DFT results

N$_2$H$_4$ on NH/Rh(211) at a precoverage of 9.4 NH/nm², surface cell area 1.07 nm² by rev-vdW-DF2 -> shortest interfacial N–Rh bond, adsorbate N to surface Rh 2.17 Å, nitrogen–hydrogen bond length in the adsorbate 1.03 Å, nitrogen–nitrogen bond length in the adsorbate 1.45 Å